Formula & Case & Method & Remark & Stable charge across the gap of Ge [e] \\
\hline
O vacancy close to the Ge(110)/GeO$_{2}$ interface & d = 4.4 Å from interface 1 into a-GeO$_{2}$, local coordination 2 × Ge & TASK & one site in one model; shallow levels aren't counted & 0.00 \\